Formula; Symmetry; System; Method; Remark; Result
YB12; Fm-3m; dilute Mo solute; r2SCAN; it replaces Y; "heat of solution ΔH_sol at the solubility limit 2.59 eV; volume change ΔV -5.2 Å³ per solute atom; E_bind of the solute with its most strongly bound neighboring vacancy 0.83 eV"
LaB2C2; P4/mbm; dilute O solute on C's site; r2SCAN; -; "heat of solution ΔH_sol at the solubility limit 3.43 eV; volume change ΔV 2.1 Å³ per solute atom; E_bind of the solute with its most strongly bound neighboring vacancy 2.93 eV"
intermetallic WMo; #227; isolated Al solute atom; r2SCAN; it replaces W; "heat of solution ΔH_sol at the solubility limit 0.74 eV; volume change ΔV -1.6 Å³ per solute atom; E_bind of the solute with its most strongly bound neighboring vacancy 0.21 eV"
FeSi2; P4/mmm; dilute B solute on Si's site; r2SCAN; -; "heat of solution ΔH_sol at the solubility limit 1.06 eV; volume change ΔV -6.6 Å³ per solute atom"
Nb3Cr3N; Fd-3m; dilute Cu solute; r2SCAN; it replaces Cr; "heat of solution ΔH_sol at the solubility limit 0.25 eV; volume change ΔV -0.1 Å³ per solute atom"
beta-CoGa; -; isolated Ba solute atom; r2SCAN; it replaces Ga; "heat of solution ΔH_sol at the solubility limit 6.77 eV; volume change ΔV 19.6 Å³ per solute atom"
Mg2CoRh5B2; P4/mbm; dilute Al solute; r2SCAN; it replaces Co; "heat of solution ΔH_sol at the solubility limit -0.05 eV; volume change ΔV 0.6 Å³ per solute atom"
Pt2Si (platinum silicide); #139; isolated Au solute atom; r2SCAN; it replaces Pt; "heat of solution ΔH_sol at the solubility limit 0.60 eV; volume change ΔV 3.0 Å³ per solute atom"
intermetallic TaRu7; #187; isolated Mg solute atom; r2SCAN; it replaces Ru; "heat of solution ΔH_sol at the solubility limit 1.33 eV; volume change ΔV 2.6 Å³ per solute atom"
Chevrel-phase SrMo6S8; -; isolated Mn solute atom; r2SCAN; it replaces Sr; "heat of solution ΔH_sol at the solubility limit 0.51 eV; volume change ΔV -2.9 Å³ per solute atom; impurity magnetic moment -4.1 μ_B"
SrRuO3 (strontium ruthenium oxide); #62; isolated Ga solute atom; r2SCAN; it replaces Ru; "heat of solution ΔH_sol at the solubility limit -0.05 eV; volume change ΔV -2.6 Å³ per solute atom"
intermetallic FeAl; #123; isolated Si solute atom; r2SCAN; it replaces Al; "heat of solution ΔH_sol at the solubility limit 0.11 eV; volume change ΔV -3.6 Å³ per solute atom"